Computed values

At the DFT (PBEsol) level, the antipolar Pbca phase of Hf0.5Zr0.5O2 with Sc substituted on 6.25% of the cation sites and 1.56% of the O sites vacant for charge compensation (epitaxial constraint: polar phase (111), biaxial strain -3%, orientation of lowest energy for this phase, 1 SQS, Hf15Zr15Sc2O63) (remark: not checked against measurements) shows a calculated Eg (counting any defect levels) of 3.47 eV.